Ba2Pd4AuGe3 [#115] by r2SCAN -> width of the hyperbolic frequency range 0.00 eV, mean imaginary part of the interband dielectric function from 800 to 2500 nm 34
AcBiCr2O6 [#146] by HSE06 -> calculated E_g (direct) 3.84 eV, calculated E_g^SOC 3.35 eV